First-principles data

oxygen interstitial near the heterointerface of an amorphous Al2O3 film on amorphous InGaZnO4, 0.5 Å from interface 1 in a-InGaZnO4, bonded to 1 O for q = +2 and to 2 Ga + 1 Zn for q = -2 by r²SCAN (remark: one site in one model; a metastable level in HSE06; the glass itself may hold the carrier; includes a wider rearrangement of the stack; the defect moves or rebonds away from this site; not converged with the cell's size; the same calculation in HSE06 missed its lab check) → (+1/-2) charge transition level above the VBM of amorphous InGaZnO4 0.49 eV, (-1/-2) charge transition level above the VBM of amorphous InGaZnO4 0.21 eV
model 2 of the a-SiO2/a-InGaZnO4 interface with a nearby oxygen vacancy, z = 0.5 Å into a-InGaZnO4 (z = 0 at interface 1), bonding neighbors: 1 In, 1 Si, 1 Zn by r²SCAN (remark: one site in one model; one charge is only metastable; the glass itself may hold the carrier; includes a wider rearrangement of the stack; not converged with the cell's size; the same calculation in HSE06 missed its lab check) → (+1/0) charge transition level above the VBM of amorphous InGaZnO4 1.67 eV